Calculated properties

* gaseous NFBr2, name: dibromofluoroamine: G0W0@ωB97X-D3(BJ)//ωB97X-D3(BJ) (remark: not checked against measurements) E_B of occupied level 10 (numbered from the HOMO, degenerate levels grouped) 23.0 eV, E_B of occupied level 11 (numbered from the HOMO, degenerate levels grouped) 25.5 eV, E_B of occupied level 12 (numbered from the HOMO, degenerate levels grouped) 28.5 eV, E_B of occupied level 13 (numbered from the HOMO, degenerate levels grouped) 39.0 eV
* gaseous Se(vinyl)Cl, name: chloro(vinyl)selenium: G0W0@ωB97X-D3(BJ)//ωB97X-D3(BJ) (remark: not checked against measurements) E_B of occupied level 10 (numbered from the HOMO, degenerate levels grouped) 22.0 eV, E_B of occupied level 11 (numbered from the HOMO, degenerate levels grouped) 24.8 eV, E_B of occupied level 12 (numbered from the HOMO, degenerate levels grouped) 26.4 eV